DFT results

[RPBE] LaPt4Au (F-43m), (111) surface, slab: large: adsorption energy of O by RPBE = 0.69 eV
[r²SCAN] NaCaLa4Pt6As6 (R-3): bulk modulus = 99 GPa
[r2SCAN+U] Pd3Ti2Ta2O12 (C2/m): bulk modulus = 236 GPa
[r²SCAN] Li6MgHf2Zr2N8 (R-3m): formation energy = -1.40 eV per atom